Calculated properties

DFT (r2SCAN) gives the CaPt4Ge2 (0 0 1) surface (P4_2/mnm) (film 5.9 angstroms in thickness) a work function of 4.42 eV.